First-principles data

- LuB12 (Fm-3m), (001) surface, 11.1 Å film: LDA electron work function 5.58 eV [experiment: LuB12 (phase not stated): work function 4.3 eV (compact sample, effective value at 1900 K, thermionic emission)]
- Ti4AlC2S (P-6m2), (11-20)-oriented surface, 7.8 Å thick: LDA electron work function 3.62 eV
- Ru3Ir2Ni (P3m1), (11-20)-oriented surface, 8.1 Å thick: r2SCAN electron work function 4.59 eV
- Pt2Al3, (11-20)-cut slab, t ≈ 8 Å, outermost Al atoms replaced with Cu: PBEsol electron work function 4.78 eV